Simulation summary

Within r2SCAN+rVV10, LaO14P2Sb3 in R-3m is found to have a bulk modulus of 121 GPa.
Within r2SCAN+rVV10, Sb3Zr4 in I-43d is found to have a bulk modulus of 115 GPa.
Within r²SCAN, B4CsO6 in R-3c is found to have a bulk modulus of 44 GPa.
I6PbPt in P-31c was studied in r2SCAN+rVV10, where its bulk modulus equals 14 GPa.
Within r2SCAN+rVV10, InN4SbZn2 in I-4 is found to have a bulk modulus of 152 GPa.
Nb2SSb2SeSi4Zr2 in P4mm was studied in r²SCAN, where its bulk modulus equals 130 GPa.
Ni2AsTe in P-6m2 was studied in r²SCAN, where its bulk modulus equals 123 GPa.
Cs6Li5AlAs2Te2Se2 in Ibam was studied in r2SCAN+rVV10, where its bulk modulus equals 21 GPa.
B12Si3Ta8 in P-62m was studied in r²SCAN, where its bulk modulus equals 257 GPa.
C2NbTa in Fd-3m was studied in r²SCAN, where its bulk modulus equals 326 GPa.
Within r²SCAN, Li2HoYTe4 in P2/m is found to have a bulk modulus of 38 GPa.
Within r²SCAN, Ga3Ge2Mn5 in Cmcm is found to have a bulk modulus of 62 GPa.
Within r²SCAN, BiO4Te in Cc is found to have a bulk modulus of 81 GPa.
Within r²SCAN, NiPt3W2 in Pmma is found to have a bulk modulus of 305 GPa.
Within r²SCAN, Hf3MgN in P-3m1 is found to have a bulk modulus of 112 GPa.
Within r2SCAN+rVV10, Ag5Cd4CuIn10Li4S24 in P-4 is found to have a bulk modulus of 55 GPa.
Co3IrP2Si2 in P21 was studied in r²SCAN, where its bulk modulus equals 213 GPa.
pentacopper silicide (Cu5Si) in P21 was studied in r²SCAN, where its bulk modulus equals 163 GPa.
CdSSeZn in Pmn21 was studied in r²SCAN, where its bulk modulus equals 62 GPa.
Within r2SCAN+rVV10, BaS4Ta2 in Pbcm is found to have a bulk modulus of 87 GPa.
Within r²SCAN, Eu3GaO in I4/mcm is found to have a bulk modulus of 52 GPa.
Within r²SCAN, AlBaCu4 in Cmmm is found to have a bulk modulus of 76 GPa.
Within r2SCAN+U, potassium cuprate(III) (KCuO2) in Cmcm is found to have a bulk modulus of 41 GPa.
Within r²SCAN, orthorhombic perovskite sodium metatantalate in Pnma is found to have a bulk modulus of 134 GPa.